formula  case  functional  remark  O 1s XPS binding-energy shift from the element's mean in the defect-free film (26-site average) [eV]  shift in O 1s core-electron binding energy (ΔCEBE) from the O average of the film without defects, minimum of 26 sites [eV]  O 1s core-level binding energy shift relative to the O average in the defect-free film (maximum over 26 sites) [eV]  ΔBE(O 1s) vs. the defect-free film's O mean, avg. of the 4 sites bonded to 2 In + 1 Zn [eV]  ΔBE(O 1s) vs. the defect-free film's O mean, avg. of the 3 sites bonded to 1 In + 1 Ga [eV]  average O 1s binding energy shift of the 3 O atoms coordinated by 1 In, 1 Ga and 1 Zn, with respect to the O average in the defect-free film [eV]
amorphous InGaZnO$_4$ quenched at 3 K/ps  hydroxyl's O at interstitial H (charge +1)  HSE06 ΔSCF on r2SCAN geometries  a learned potential made the glass; without the cell's charged background, about 0.2 eV higher per unit of positive charge; some sites include a lasting rearrangement of the glass  1.28  0.75  1.85  1.55  1.18  1.15